bixbyite In2O3 in Ia-3, Ag on In's site, charge -1, spin 1/2, on the In site with 6 O at a mean 2.19 Å, about C2 symmetry, nucleus: In with 6 O at 2.14 to 2.24 Å, 3.77 Å from the atom with the most spin, mean of 2 alike; DD-PBE0 on HSE06 geometries (remark: the sign means little, as η is near 1); ¹¹⁵In nuclear quadrupole coupling constant 84.4 MHz
surface reaction MoOCl4_ad → MoCl4_ad + O_ad on Si-terminated MoSi2(112) (tetragonal phase) in the presence of 6.5 coadsorbed Cl per nm², slab area 1.24 × 10⁻¹⁴ cm² per cell; harmonic transition-state theory on RPBE//rev-vdW-DF2 (remark: the surface itself rearranges; the layer rearranges into a higher form than its reference, and a lower one may exist; may include a further rebuilding of the surface; the barrier may be far too high, as the top wasn't joined to the reactant; any barrier to entering the layer is left out; no saddle, as the path falls straight to the products; may be too fast, as any rise to the separated fragments isn't counted); log10 of the reactive sticking probability at 300 °C, assuming no blocking by the layer -26.0
Si(OEt)4 adsorbed on bare Al(111), coverage 0.91 × 10¹⁴ cm⁻², molecular state; rev-vdW-DF2 (remark: the same calculation in r2SCAN+rVV10 missed its lab check); adsorption energy, negative when adsorption is favourable -0.93 eV
substitutional Ta at the Σ5(210)[001] symmetric tilt grain boundary in fcc Cu, one Ta per 0.14 nm² of grain boundary, 0 K tensile test along the boundary normal without Poisson contraction, 30-site bicrystal, smallest width 3.6 Å, boundary separation 12 Å, strain referenced to the pristine bicrystal length, tensile positive; PBEsol (remark: not fully relaxed); normal stress σn (ε = 30.75%) 15.7 GPa; normal stress σn (ε = 31.5%) 16.2 GPa; normal stress σn (ε = 33%) 15.7 GPa
θ-Al2O3, hydrogen interstitial defect complexed with substitutional silicon on the aluminum site, charge +1, spin 1/2, on the Al site with 4 O at a mean 1.77 Å, about C1 symmetry, nucleus: Al with 6 O at 1.86 to 1.99 Å, 4.0 Å from the atom with the most spin; DD-PBE0 on HSE06 geometries (remark: this charge is never the stable one; the isotropic part lacks core polarization); isotropic hyperfine parameter a for ²⁷Al 17.8 MHz; ²⁷Al anisotropic hyperfine constant b (A∥ = a + 2b) 1.55 MHz
(0001) surface of β-Si3N4 bearing 6.0 NH2 and 6.0 NH per square nanometer, gain peak (mostly the N-H stretch of weakly hydrogen-bonded NH bonded to two Si) in the infrared difference spectrum (after less before, reacting groups only, field normal to the surface, 20 cm-1 line width) of the step N-H* + MoCl5 → N-MoCl4* + HCl, computational cell 1.5 nm² in area; r²SCAN+rVV10 (remark: not checked against measurements; other bonds also changed, which the equation doesn't show; the product may have lower forms); IR intensity gained per cell (single-line equivalent at equal height) 37 km/mol
single B atom adsorbed on Ru(10-10); transition-state theory on r²SCAN+rVV10 with PBEsol's prefactor (remark: this method missed its lab check on barriers; the slab's magnetism may be an artefact); adatom hop rate per path along the second-easiest diffusion direction at 25 °C 3.9e-06 s⁻¹; adatom hop rate per path along the second-easiest diffusion direction at 100 °C 0.019 s⁻¹; adatom hop rate per path along the second-easiest diffusion direction at 250 °C 300 s⁻¹; adatom hop rate per path along the second-easiest diffusion direction at 400 °C 63000 s⁻¹
hydroxylated (101) face of α-cristobalite SiO2 with 4.9 OH nm⁻² present as single silanols, band of the antisymmetric N-C stretch of CH3 bonded to N (3 modes per cell) at the reacting site after the step Mg-O-H* + Hf(NMe2)4 → Mg-O-Hf(NMe2)3* + HNMe2 (earlier: MgCp2 binds at O-H and loses Cp as CpH, then H2O replaces the grafted group's Cp with OH, releasing CpH), computational cell 1.6 nm² in area; PBEsol (remark: the product may have lower forms); avg. bond length (stretching bonds) 1.451 Å
H/Ge(001)-(2×1), H-covered everywhere but the reaction site, reaction SiH2Cl2(g) → SiH2Cl* + Cl* (dissociative adsorption; SiH2Cl goes to the P atom and Cl to the Ge atom) at the two atoms of one dimer (bare Ge and bare P), slab model with a 2.56 nm² lateral cell; transition-state theory on HSE06-D3(BJ)//r²SCAN+rVV10 (remark: r2SCAN+rVV10 missed its lab check on barriers); log10 r (r in s⁻¹ per free site), from the gas phase at 1 Torr and 300 °C 2.0; log10 r (r in s⁻¹ per free site), from the gas phase at 1 Torr and 400 °C 1.9; log10 r (r in s⁻¹ per free site), from the gas phase at 1 Torr and 500 °C 1.9; log10(k/s⁻¹) from the adsorbed state at 300 °C 8.5; log10(k/s⁻¹) from the adsorbed state at 400 °C 9.0; log10(k/s⁻¹) from the adsorbed state at 500 °C 9.4
amorphous In-Ga oxide (In:Ga = 1:5), O atom (bonded to 1 In and 2 Ga; to 2 In and 2 Ga without the defect; 3.22 Å from the defect) at an O vacancy (charge +2; the missing O was bonded to 3 Ga; nearest metals Ga at 2.1 Å, Ga at 2.5 Å, Ga at 2.8 Å, Ga at 3.1 Å and Ga at 3.2 Å); r2SCAN (remark: not checked against measurements; a learned potential made the glass; without the cell's charged background, about 0.2 eV higher per unit of positive charge; with the core hole its sign may differ); ΔEB(O 1s, initial state) with respect to the pristine-film O average 0.20 eV; initial-state chemical shift of the O 1s XPS binding energy from the same atom's defect-free value 0.03 eV
amorphous indium gallium zinc oxide with an atomic ratio of In:Ga:Zn = 1:2:1, O atom (bonded to 2 In, 1 Ga and 1 Zn; 3.71 Å from the defect) at an O vacancy holding one H (charge -1; as H on metal; the missing O was bonded to 1 In, 1 Ga and 1 Zn; nearest metals Zn at 1.7 Å, Ga at 1.9 Å, In at 2.6 Å, Ga at 3.0 Å and Ga at 3.4 Å); r2SCAN (remark: such values missed their lab check; a learned potential made the glass; it may ionize in a larger cell; metals trap two of the electrons, and in HSE06 such forms are almost never as stable as charge +1); C_Q(¹⁷O) 3.92 MHz; EFG asymmetry parameter η 0.36
uncovered (110) face of molybdenum, C atom (in C6H18HfN3; bonded to 3 H and N; C-N 1.47 Å; one of 5 alike) of the adsorbed product of the step Hf(NMe2)4 → Hf(NMe2)3* + NMe2*, adsorption density 0.89 nm⁻²; RPBE ΔSCF on r²SCAN+rVV10 geometries (remark: not checked against measurements; the product may have lower forms); core-level C 1s binding-energy shift (relative to C bonded to 3 H and N in gaseous Hf(NMe2)4, a mean over 8 such atoms, after adding the adsorbate-free surface's work function) -0.83 eV
gaseous Mg(NEtMe)2, name: bis(ethylmethylamido)magnesium; binary-encounter-Bethe (BEB) theory on G0W0 levels//ωB97X-D3(BJ) (remark: not checked against measurements); electron impact energy at maximum σ_ion 70 eV
first intermediate in the aqueous cleavage of the Si-N bond of Si(NH2)F2-NHSiH3 (a cluster model of silicon nitride) by HF with HCl, 3 further explicit waters, etchant at 1 mol/L, its parts already together, associative path; at this point: adduct; B3LYP-D4/C-PCM; Si(central)–N(leaving) bond length 1.702 Å
amorphous indium gallium zinc oxide with an atomic ratio of In:Ga:Zn = 4:1:1, O atom (bonded to 3 In; 3.14 Å from the defect) at an O vacancy holding two H (charge +2; as one H on metal and a hydroxyl; the missing O was bonded to 4 In; nearest metals In at 2.1 Å, In at 2.3 Å, In at 2.5 Å, In at 2.6 Å and Ga at 3.3 Å); LAK on r²SCAN geometries (remark: such values missed their lab check; a learned potential made the glass); C_Q(¹⁷O) 5.54 MHz
4H-SiC in P63mc, vanadium (V, which isn't a vacancy) on Si's site next to interstitial H, 4H polytype, charge +1, spin 1/2, on the quasi-cubic site of Si, about C1 symmetry, nucleus: V with 1 H at 1.85 Å, 4 C at 1.89 to 2.19 Å and 3 Si at 2.55 to 2.62 Å, part of the defect and with the most spin; PBEsol on HSE06 geometries (remark: not checked against measurements); ⁵¹V nuclear quadrupole coupling constant (NQCC) -8.56 MHz
amorphous indium gallium zinc oxide with an atomic ratio of In:Ga:Zn = 2:1:2, In atom (with a share of the trapped electrons; neighbours O at 2.02, 2.06 and 2.16 Å; nearest metal Zn at 2.70 Å; 1.62 Å from the defect) at an O vacancy (charge 0; the missing O was bonded to 1 In, 1 Ga and 1 Zn; nearest metals Ga at 1.6 Å, In at 1.6 Å, Zn at 2.0 Å, In at 3.3 Å and Zn at 3.4 Å); r2SCAN (remark: such values missed their lab check, which had only other elements; a learned potential made the glass; the sign means little, as η is near 1); ¹¹⁵In quadrupolar coupling constant C_Q 263 MHz; EFG asymmetry parameter η 0.93
oxidation of SiH2(SiH3)-H at its Si-H bond by CH3C(O)OOH with added HF in aqueous solution (cluster model of Si), 3 additional explicit waters, 1 M preassociated etchant, alternative (not the lowest) path, multistep oxidation; r²SCAN-D4/SMD//B3LYP-D4 (remark: this method missed its lab check); maximum Gibbs energy rise from the reactants or any minimum to a later transition state at 25 °C 119.7 kJ/mol
Si0.5Ge0.5(100), with OH on each dimer's Si and H on its Ge, on alternate sides of the row, C atom (in C2H5; bonded to 2 H and C, and to Si of the surface) of reacted AlEt3 (split into C4H11AlO (with OH from the slab, with no bond to the surface) and C2H5 (on Si)), coverage 0.82 per nm²; PBEsol ΔSCF on r²SCAN+rVV10 geometries (remark: its lab check passed, but had no case like this; one random arrangement of the alloy; other products may be lower); C 1s binding energy (referenced to the vacuum level of the adsorbate-free surface, calibrated to one measured line) 288.79 eV
a single Co adatom on Rh(111) under 1.5% of biaxial compression; r²SCAN+rVV10 (remark: this method missed its lab check on metal adatoms; the slab's magnetism may be an artefact); adatom adsorption energy, E_ads = E(slab+atom) − E(slab) − E(atom) -3.789 eV
gas-phase dissociation c-C4H3F5 → C4H3F4 (SMILES F[C]1CC(F)C1(F)F) + F, parent molecule: 1,1,2,2,3-pentafluorocyclobutane; CCSD(T)//ωB97X-D3(BJ) (remark: not checked against measurements); bond strength (BDE, 0 K) 5.09 eV
cluster of 6 Bi atoms on Ag(111), lowest-energy structure found, unreacted with the surface; r²SCAN+rVV10 (remark: this method missed its lab check; a larger cell may hold a lower, longer shape); energy released per atom when isolated adatoms aggregate into the cluster (positive if exothermic) 0.46 eV; energy required to detach a single atom from the cluster onto the bare surface as an isolated adatom 0.51 eV; cohesive energy per atom of the adsorbed cluster, including its bonding to the surface, vs. free atoms (positive = bound) 2.89 eV; energy required to break up into separate 4- and 2-atom clusters on the surface 0.49 eV; energy required to break up into separate 3- and 3-atom clusters on the surface 0.15 eV
polar orthorhombic HfO2 (space group 29) with cation-site Ba at 6.25% and compensating O vacancies on 3.12% of the O sublattice, ε_biax = +2%, (111) film, one Hf30Ba2O62 SQS, monodomain, axes: 1 long, 3 along P (P = 0 in fluorite); r²SCAN+rVV10 (remark: not checked against measurements); piezoelectric constant e31 -1.59 C/m²; piezoelectric constant e32 -2.06 C/m²; piezoelectric constant e15 -0.07 C/m²; piezoelectric constant e24 0.44 C/m²
O_i near the Al2O3/Al0.25Ga0.75N(0001) interface, 5.9 Å into the Al0.25Ga0.75N from interface 1, the Ga face, (0001), of Al0.25Ga0.75N against Al2O3, bonded to 1 Al + 3 Ga at charge +2, bonded to 1 Al + 2 Ga at charge -2, Fermi level at the VBM of Al0.25Ga0.75N, against O2 molecules; HISS (remark: one site in one model; its depth differs with its charge; not checked against measurements); defect formation energy in charge state -2 8.23 eV